According to GGA-PBEsol, InAlO3 (R3c) has a lowest q = 0 optical phonon frequency ν_opt (minus sign if imaginary) of 144.9 1/cm and a mean clamped-ion dielectric constant of 4.213.

At the revPBE level, Zn2SbI (P-6m2) (at a pressure of 0.5 GPa) shows a lowest q = 0 optical phonon frequency ν_opt (minus sign if imaginary) of 19.64 1/cm.

At the PET-OMat-S (machine-learned potential) level, tetragonal AgGaS2 ((001) plane strained biaxially by +2%) shows a lowest q = 0 optical phonon frequency ν_opt (minus sign if imaginary) of 37.72 1/cm.

At the r²SCAN level, Ga2AlAs2Sb (P3m1) shows a lowest q = 0 optical phonon frequency ν_opt (minus sign if imaginary) of 50.68 1/cm.